Calculated properties

Cu3AgGe2S6 [P1]; DFT (r2SCAN); volume 19 Å³/atom
CuNi$_{2}$Te$_{2}$S$_{4}$ [Cm, no. 8]; r²SCAN+D3(BJ); volume 17 Å³/atom